We ran r²SCAN on NiCrP (P-62m) and found that its states at the Fermi level is 0.24 per eV per atom. When SnRhCa (P-62m) is calculated with r²SCAN, the interband ε2 (3 eV) is 8.9 and the interband ε2 (5 eV) is 5.0. We ran r²SCAN on AlPt6Fe (P4/mmm) and found that its largest spin moment within a sphere is 3.62 μB. When Li2HfBr6 (P-31c) is calculated with r2SCAN+rVV10 shifted to the HSE06 gap, the refractive index at 589 nm (across c) is 2.02 and the refractive index at 589 nm (along c) is 2.01. When KB3SeO7 (P2_1/c) is calculated with r2SCAN shifted to the HSE06 gap, the refractive index at long wavelengths is 1.56, the electronic permittivity is 2.44, the refractive index at 589 nm is 1.58, the birefringence at long wavelengths is 0.086, the birefringence at 589 nm is 0.092 and the Abbe number is 51. When La7BCl12 (R-3) is calculated with r2SCAN+rVV10, the site moments (B) is -0.08 μB. We ran r²SCAN on CuZrSi2 (I4/mmm) and found that its mean interband ε2 from 800 to 2500 nm is 27. When K2HoErTe4 (P2/m) is calculated with HSE (remark: 4f levels left out), the theoretical band gap is 1.93 eV.